First-principles data

Within HSE, HfPdCu in I4mm (-1.5% biaxial strain in the (110) plane) is found to have a theoretical band gap of 0.00 eV.

Within OFR2, TaRuCoGa in F-43m (-1% biaxial strain in the (111) plane) is found to have a theoretical band gap of 0.00 eV.

Hg2Mg5Se7 in R3m was studied in PET-OMat-S (machine-learned potential), where its elastic constant C44 equals 13.54 GPa, its Poisson's ratio (Hill average) equals 0.344, its longitudinal speed of sound in a polycrystal equals 3.742 km/s, its transverse speed of sound in a polycrystal equals 1.825 km/s and its elastic Debye temperature equals 201.0 K.

Within evGW0@r2SCAN, Ag2Bi2O2SSe in P4mm is found to have a theoretical smallest direct gap of 1.387 eV.

LiLu2NbO6 in P21/c (+0.8% biaxial strain in the (010) plane) was studied in HSE, where its theoretical band gap equals 5.23 eV.

Within rMS-RPBEl, InAuMn in I4mm is found to have a density of states within about 0.2 eV of the Fermi level of 0.438 states/eV per atom, a mean Fermi velocity of 6.311 10⁵ m/s, a spin polarisation near the Fermi level of -38.60 % and a largest spin moment on one atom of 3.852 μB.

Within PBEsol+DMFT, Ni5Pt7 in Pmm2 is found to have a largest lasting moment of a d shell in the paramagnet of 0.522 μB, a largest instantaneous moment of a d shell of 1.061 μB and a mass enhancement of the quasiparticles of 1.792.

CoLaH5 in Immm was studied in GGA-PBEsol, where its formation energy equals -0.48 eV/atom.

Within r²SCAN, AlGa2B2As5 in Cm ((010)-plane biaxial strain: +0.5%) is found to have a lattice constant a of 19.85 Å, a lattice constant b of 3.732 Å, a lattice constant c of 5.326 Å, a density of 4.913 g/cm³, a mean distance to the nearest neighbour of 2.223 Å and a shortest distance from B to its first shell of neighbours of 2.101 Å.

InCuSi2O6 in R3 was studied in DFT-LDA, where its mean electron effective mass equals 0.36 m_e.

Within GGA-PBEsol, Mg2GeSn3O6 in Cm is found to have a mean electron effective mass of 0.50 m_e.

Within AM05, CdMg2BN3 in P6_3/mmc is found to have a lowest optical phonon at the zone centre (negative if imaginary) of 32.54 cm⁻¹.